| Compound | Case | Method | Remark | Result |
|---|---|---|---|---|
| gas-phase reaction Al(CH3)2F → Al(CH3)2 + F | - | r2SCAN-D4//PBE0-D3(BJ) | not checked against measurements | molar enthalpy of reaction at 298 K 657.4 kJ/mol |
| reaction CO* → C* + O* on Si-terminated tetragonal MoSi2(112) | - | optB88-vdW//rev-vdW-DF2 | not checked against measurements; the surface itself rearranges | reaction energy with each species adsorbed separately -0.70 eV |
| breakdown of Al(CH3)F already adsorbed on molybdenum (110) into AlF* and CH3* | - | r2SCAN+rVV10//rev-vdW-DF2 | this method puts whole depositions too far uphill | reaction energy with each species adsorbed separately -0.67 eV |
| clean Ru(0001) surface | C atom (in C9H9O3Ru; bonded to 2 H, C and Ru, and to Ru of the surface) of the adsorbed product of the step Ru(dmbd)(CO)3 → C9H9O3Ru* + H* (Ru(dmbd)(CO)3 dissociates at a C-H bond of one of the diene's methyls; dmbd = 2,3-dimethylbutadiene), coverage 0.99 per nm² | r2SCAN on r2SCAN+rVV10 geometries | the product may have lower forms | ground-state Bader charge of C -0.31 e; Bader charge on core-ionised C, counting the hole's positive charge -1.24 e; increase in the adsorbate's Bader electron population with the core hole (an overestimate of the charge transfer) 0.69 |
| a-In-Ga-Zn-O (In:Ga:Zn = 1:4:1) containing an H_i defect | 174-atom sample no. 2 | HISS | a learned potential made the glass; not checked against measurements | E_c − E(+1/-1) between the ground-state sites of the two charge states (q = -1: hydride only) -0.21 eV; energy of the conduction band minimum relative to the (+1/-1) transition level, between each charge state's most favourable site 0.16 eV |
| a-InGaZnO4 | H atom (neighbours Ga at 1.54 Å (which has 4 O); nearest O at 2.46 and 2.53 Å) at interstitial H (charge -1; as H on metal; nearest metals Ga at 1.5 Å, Zn at 2.3 Å, Ga at 2.5 Å, Ga at 2.9 Å and Zn at 3.0 Å) | HSE06 on r2SCAN geometries | such values missed their lab check, which had only other elements; a learned potential made the glass; the structure isn't a minimum in HSE06; usually not the lowest form at this charge | electric quadrupole coupling constant C_Q of the ²H nucleus 0.080 MHz; electric field gradient asymmetry parameter 0.06 |
| amorphous SiO2 with 4.1 OH per nm² | reaction [C5H13O2Si]* + Ru(chd)(CO)3 → [C5H13O2Si]Ru(chd)(CO)2* + CO (Ru(chd)(CO)3 = tricarbonyl(1,3-cyclohexadiene)ruthenium) at a full inhibitor layer of trimethoxy(propyl)silane (bound by Si(nPr)(OMe)3 + H* → SiC5H13O2* + CH4O; 2.8 per nm²), less one molecule per cell,, 1.45 nm² cell | rev-vdW-DF2//r2SCAN+rVV10 | not checked against measurements; one patch of a glass that a learned potential made; the separated products may be too high; the slab has a lower form | reaction energy to the fully separated products, referenced to the separated reactants 1.01 eV |
| a-Al2O3/a-In3GaZn2O8 interface with a nearby oxygen vacancy | 0.4 Å into the amorphous In3GaZn2O8 from interface 1, total charge +2, reaction: H in the O vacancy + H on a nearby anion → the vacancy + H2 | r2SCAN + transition-state theory with a kT/h prefactor | one path at one site in one model; not checked against measurements | log₁₀ of the forward reaction rate (s⁻¹) including zero-point energy at 125 °C 1.9; log₁₀ of the forward reaction rate (s⁻¹) including zero-point energy at 400 °C 6.6; log10(k_reverse [s⁻¹]) at 125 °C, incl. ZPE 6.2; log10(k_reverse [s⁻¹]) at 400 °C, incl. ZPE 9.2 |
| monoclinic P21/c ZrO2 co-doped with Y (9.38%) and V (9.38%) on the cation sublattice | stress-free, one quasi-random Zr26Y3V3O64 cell | r2SCAN+rVV10 | - | effective coordination number of O 3.0; mean bond length of oxygen atoms 2.087 Å |
| Zn/Hf co-doped rocksalt AlN with 4.17% Zn and 4.17% Hf on the cation sites | stress-free, one quasi-random Al44Zn2Hf2N48 cell | HSE06 on r2SCAN+rVV10 geometries | the same calculation in r2SCAN+rVV10 missed its lab check | energy relative to the wurtzite-type (B4) structure 301.6 meV per formula unit |
| SiMe3(OMe) adsorbed on amorphous HfO2 with 6.7 OH per nm² | coverage 0.84 per nm², intact | RPA+rSE@PBEsol//r2SCAN+rVV10 | not checked against measurements; one small patch, and a learned potential made the glass | E_slab+ads − E_slab − E_ads,free -1.28 eV |
| gas-phase reaction MoO2Br2 + cyclo[NHSiH2NHSiH2] → MoO2(NHSiH2NHSiH2Br)Br | second reactant: a molecular model of a silazane ring of two Si; surface modeled: silicon nitride | transition-state theory with Eckart tunneling on PBE0-D3(BJ)//ωB97X-D3(BJ) | not checked against measurements; a structure keeps a stray imaginary mode; overstated, as the saddle lies below the reactants | decadic logarithm of the reaction rate constant in cm³ per molecule per second at 100 °C in the high-pressure limit -14.6; decadic logarithm of the reaction rate constant in cm³ per molecule per second at 200 °C in the high-pressure limit -14.9; decadic logarithm of the reaction rate constant in cm³ per molecule per second at 300 °C in the high-pressure limit -15.0; decadic logarithm of the reaction rate constant in cm³ per molecule per second at 400 °C in the high-pressure limit -15.1 |
| cubic gallium phosphide | H_P defect, charge +2, H relaxed off the site | DFT (PBEsol) | rough, as an atom is too loosely held to be harmonic | on-site IFC of H (softest axis) 0.8 eV/Å²; H self-force constant in the principal direction of intermediate stiffness 0.8 eV/Å²; H self-force constant along the stiffest principal axis 7.7 eV/Å² |
| cubic boron arsenide | Ti_i defect | r2SCAN with HSE06 band edges | a lower state may be missing | lowest stable net charge -1 e |
| uptake of one C2H4O3 molecule by [WO2(OH)2(H2O)2](aq) to produce [WO(C2H2O3)(OH)2(H2O)](aq) with loss of 2 H2O | ligand, in any protonation state: glycolate | ωB97M-V/C-PCM//B3LYP-D4 with no outer waters | not checked against measurements, and ωB97M-V/SMD's mean absolute error on binding constants is 8.1 log units | log_10 K (25 °C) 5.2 |
| surface reaction Co(CO)3(NO)(ad) → Co(CO)2(NO)(ad) + CO(ad) on Si-terminated CoSi2(111) after deposition of 16.1 Si atoms/nm² | 1.12 nm² cell | rev-vdW-DF2 | this method missed its lab check on clean surfaces' barriers | activation energy from the adsorbed reactant 1.12 eV; reverse activation barrier from the separately adsorbed products 0.49 eV; energy of the activated complex relative to the reactant in the gas phase 0.34 eV |